Computed values

gaseous SiClI3, 10 Pa in 100 Pa N2
functional: unimolecular rate theory on PBE0-D3(BJ)
remark: the same calculation in ωB97M-V missed its lab check on main-group rates
log k upper limit (base 10, k in s⁻¹) for total one-step unimolecular decomposition at 100 °C: -21.5
log k upper limit (base 10, k in s⁻¹) for total one-step unimolecular decomposition at 200 °C: -14.0
log k upper limit (base 10, k in s⁻¹) for total one-step unimolecular decomposition at 300 °C: -9.3
log k upper limit (base 10, k in s⁻¹) for total one-step unimolecular decomposition at 400 °C: -6.0
temperature for an upper-limit total one-step unimolecular decomposition rate of 0.01 s⁻¹: 595 °C

gaseous BH2N(C(CH3)(NCH(CH3)2))(CH(CH3)2), 10 Pa in 100 Pa N2
functional: unimolecular rate theory on PBE0-D3(BJ)
remark: the same calculation in ωB97M-V missed its lab check on main-group rates; faster routes may be missing
log k upper limit (base 10, k in s⁻¹) for total one-step unimolecular decomposition at 100 °C: -17.5
log k upper limit (base 10, k in s⁻¹) for total one-step unimolecular decomposition at 200 °C: -9.9
log k upper limit (base 10, k in s⁻¹) for total one-step unimolecular decomposition at 300 °C: -4.9
log k upper limit (base 10, k in s⁻¹) for total one-step unimolecular decomposition at 400 °C: -1.4
temperature for an upper-limit total one-step unimolecular decomposition rate of 0.01 s⁻¹: 380 °C

gaseous ZnCl2, 10 Pa in 100 Pa N2
functional: unimolecular rate theory on ωB97M-V//PBE0-D3(BJ)
remark: this method missed its lab check on main-group rates
log k upper limit (base 10, k in s⁻¹) for total one-step unimolecular decomposition at 100 °C: -48.2
log k upper limit (base 10, k in s⁻¹) for total one-step unimolecular decomposition at 200 °C: -35.8
log k upper limit (base 10, k in s⁻¹) for total one-step unimolecular decomposition at 300 °C: -27.7
log k upper limit (base 10, k in s⁻¹) for total one-step unimolecular decomposition at 400 °C: -22.0

gaseous MoOF, 10 Pa in 100 Pa N2
functional: unimolecular rate theory on ωB97M-V//PBE0-D3(BJ)
remark: this method missed its lab check on main-group rates
log k upper limit (base 10, k in s⁻¹) for total one-step unimolecular decomposition at 100 °C: -71.7
log k upper limit (base 10, k in s⁻¹) for total one-step unimolecular decomposition at 200 °C: -54.5
log k upper limit (base 10, k in s⁻¹) for total one-step unimolecular decomposition at 300 °C: -43.3
log k upper limit (base 10, k in s⁻¹) for total one-step unimolecular decomposition at 400 °C: -35.5

gaseous Sc(acac)3, 10 Pa in 100 Pa of N2, acac: acetylacetonate
functional: unimolecular rate theory on r²SCAN-D4//PBE0-D3(BJ)
remark: the same calculation in ωB97M-V missed its lab check on main-group rates
log k upper limit (base 10, k in s⁻¹) for total one-step unimolecular decomposition at 100 °C: -19.9
log k upper limit (base 10, k in s⁻¹) for total one-step unimolecular decomposition at 200 °C: -11.4
log k upper limit (base 10, k in s⁻¹) for total one-step unimolecular decomposition at 300 °C: -5.9
log k upper limit (base 10, k in s⁻¹) for total one-step unimolecular decomposition at 400 °C: -2.1
temperature for an upper-limit total one-step unimolecular decomposition rate of 0.01 s⁻¹: 405 °C

gaseous SiF4, 10 Pa in 100 Pa N2
functional: unimolecular rate theory on ωB97M(2)//PBE0-D3(BJ)
remark: the same calculation in ωB97M-V missed its lab check on main-group rates
log k upper limit (base 10, k in s⁻¹) for total one-step unimolecular decomposition at 100 °C: -76.6
log k upper limit (base 10, k in s⁻¹) for total one-step unimolecular decomposition at 200 °C: -56.8
log k upper limit (base 10, k in s⁻¹) for total one-step unimolecular decomposition at 300 °C: -44.1
log k upper limit (base 10, k in s⁻¹) for total one-step unimolecular decomposition at 400 °C: -35.3

gaseous cyclo[CH(CH3)CH2CH2CH2CH2], 10 Pa in 100 Pa N2
functional: unimolecular rate theory on r²SCAN-D4//PBE0-D3(BJ)
remark: the same calculation in ωB97M-V missed its lab check on main-group rates; faster routes may be missing
log k upper limit (base 10, k in s⁻¹) for total one-step unimolecular decomposition at 100 °C: -25.8
log k upper limit (base 10, k in s⁻¹) for total one-step unimolecular decomposition at 200 °C: -16.3
log k upper limit (base 10, k in s⁻¹) for total one-step unimolecular decomposition at 300 °C: -10.0
log k upper limit (base 10, k in s⁻¹) for total one-step unimolecular decomposition at 400 °C: -5.7
temperature for an upper-limit total one-step unimolecular decomposition rate of 0.01 s⁻¹: 515 °C

gaseous NiCp2, 10 Pa in 100 Pa N2
functional: unimolecular rate theory on CCSD(T)//PBE0-D3(BJ)
remark: the same calculation in ωB97M-V missed its lab check on main-group rates
log k upper limit (base 10, k in s⁻¹) for total one-step unimolecular decomposition at 100 °C: -31.5
log k upper limit (base 10, k in s⁻¹) for total one-step unimolecular decomposition at 200 °C: -20.6
log k upper limit (base 10, k in s⁻¹) for total one-step unimolecular decomposition at 300 °C: -13.5
log k upper limit (base 10, k in s⁻¹) for total one-step unimolecular decomposition at 400 °C: -8.5
temperature for an upper-limit total one-step unimolecular decomposition rate of 0.01 s⁻¹: 600 °C